| Formula | Case | Method | Remark | (+1/-1) defect level above EV of β-Ga2O3 [eV] |
|---|---|---|---|---|
| interstitial H close to the a-Al2O3/(-201)-oriented β-Ga2O3 interface | 0.2 Å into the β-Ga2O3 from interface 1, bonded to 1 O at charge +1, bonded to 3 Al at charge -1 | TASK | one site in one model; the same calculation in HSE06 missed its lab check | 3.68 |